DFT results

Compound, Symmetry, System, Functional, Remark, Result
h-BN, P63/mmc, +2% biaxial strain in the (0001) plane, non-SCC DFTB+LJ (tight binding), doubtful, reciprocal of the direction-averaged inverse hole effective mass 1.033 m_e
YSc2Al3N6, Amm2, -, DFT (PBEsol), -, reciprocal of the direction-averaged inverse hole effective mass 0.471 m_e
NbTa3O10, "Cm, no. 8", (100) in-plane biaxial strain of -1.5%, RPBE, -, reciprocal of the direction-averaged inverse hole effective mass 1.870 m_e
PbB2GeO6, "R-3, no. 148", -, DFT (PBE), -, reciprocal of the direction-averaged inverse hole effective mass 1.642 m_e
CaCdZn2O4, Amm2, "+3% biaxial strain in the (010) plane, other dimensions held", r2SCAN meta-GGA, -, reciprocal of the direction-averaged inverse hole effective mass 0.726 m_e
Ba2TiSnO6, Amm2, +2.4% uniaxial strain along [001], PBEsol+U, doubtful, reciprocal of the direction-averaged inverse hole effective mass 1.110 m_e
LaLiTe2O8, "I-4, no. 82", -, DFT (PBE), doubtful, reciprocal of the direction-averaged inverse hole effective mass 3.694 m_e
NbPb2LaO6, "Pmm2, no. 25", -, DFT (PBE), doubtful, reciprocal of the direction-averaged inverse hole effective mass 0.895 m_e
Sn4S7Se, "Cm, no. 8", -1% uniaxial deformation along [001], PBE+D3(BJ), doubtful, reciprocal of the direction-averaged inverse hole effective mass 0.564 m_e
CsRbGe2I6, Pm, -, DFT (PBEsol), -, reciprocal of the direction-averaged inverse hole effective mass 0.721 m_e; Hill shear modulus 3.30 GPa; E_Hill 8.76 GPa; polycrystalline Poisson's ratio ν (Hill average) 0.328; vL (polycrystal) 1.698 km/s
TiSi2C3, "P63mc, no. 186", -, DFT (PBEsol), -, reciprocal of the direction-averaged inverse hole effective mass 0.782 m_e; Hill shear modulus 85.25 GPa; E_Hill 223.8 GPa; elastic constant C11 384.6 GPa; elastic constant C12 115.8 GPa
Zn7S6Se, Imm2, -1% biaxial strain in the (001) plane, mBJ, -, reciprocal of the direction-averaged inverse hole effective mass 0.603 m_e
Pt2SnZrS8, "C2/m, no. 12", -, DFT (PBEsol), -, reciprocal of the direction-averaged inverse hole effective mass 0.876 m_e
Ag2K2SeTe, "P4mm, no. 99", -, DFT (PBEsol), doubtful, reciprocal of the direction-averaged inverse hole effective mass 0.279 m_e
hafnium titanate, "Pmn21, no. 31", +3% uniaxial deformation along [010], DFT (PBEsol), doubtful, reciprocal of the direction-averaged inverse hole effective mass 2.442 m_e
Sn2CdMgO6, "R3, no. 146", -, DFT (PBE), -, reciprocal of the direction-averaged inverse hole effective mass 2.339 m_e; Hill shear modulus 56.50 GPa; E_Hill 148.3 GPa; elastic constant C11 256.0 GPa; elastic constant C12 119.5 GPa
MgSiAs2O8, "Amm2, no. 38", +1% uniaxial deformation along [010], r2SCAN meta-GGA, doubtful, reciprocal of the direction-averaged inverse hole effective mass 2.849 m_e
SnSi4Ge5, "I-4, no. 82", -0.5% uniaxial deformation along [001], AM05, -, reciprocal of the direction-averaged inverse hole effective mass 0.127 m_e
ScBi2AlO6, R3, -, DFT (PBEsol), doubtful, reciprocal of the direction-averaged inverse hole effective mass 1.691 m_e
MgPbS2, "R3m, no. 160", at 3 gigapascals, rev-vdW-DF2, doubtful, reciprocal of the direction-averaged inverse hole effective mass 0.677 m_e
Al4SbPAs2, "Pm, no. 6", -, DFT (PBE), -, reciprocal of the direction-averaged inverse hole effective mass 0.238 m_e
AlGaSc2O6, "R3, no. 146", (0001) in-plane biaxial strain of -3%, DFT-LDA, doubtful, reciprocal of the direction-averaged inverse hole effective mass 4.100 m_e
MgZr2O5, Cmcm, +1.5% biaxial strain in the (001) plane, DFT (PBEsol), doubtful, reciprocal of the direction-averaged inverse hole effective mass 1.062 m_e
orthorhombic lanthanum tantalate, -, "(001) in-plane biaxial strain of -3.6%, no out-of-plane cell relaxation", DFT (PBE), doubtful, reciprocal of the direction-averaged inverse hole effective mass 1.401 m_e
Zn3CdS4, "Cm, no. 8", at 12 gigapascals, PBE+D3(BJ), -, reciprocal of the direction-averaged inverse hole effective mass 0.464 m_e
Zr3SnPb2O9, "P-3m1, no. 164", using the Pb2SnTi3O9 cell parameters, DFT (PBE), -, reciprocal of the direction-averaged inverse hole effective mass 0.375 m_e
Nb2LiNaO6, "R3, no. 146", -, WC, -, reciprocal of the direction-averaged inverse hole effective mass 2.526 m_e
InAlPAs, R3m, -0.5% biaxial strain in the (0001) plane, AM05, -, reciprocal of the direction-averaged inverse hole effective mass 0.158 m_e
GaIn3Te4, "P3m1, no. 156", "(0001) in-plane biaxial strain of -3%, no out-of-plane cell relaxation", TASK, -, reciprocal of the direction-averaged inverse hole effective mass 0.283 m_e
YIn3N4, C2/m, -, DFT (PBEsol), doubtful: the gap is so narrow that the bands may be inverted, reciprocal of the direction-averaged inverse hole effective mass 0.512 m_e
Cd6SeSTe4, "C222, no. 21", -, MS2, -, reciprocal of the direction-averaged inverse hole effective mass 0.199 m_e
rock-salt potassium chloride, "Fm-3m, no. 225", -, SCAN, -, reciprocal of the direction-averaged inverse hole effective mass 1.699 m_e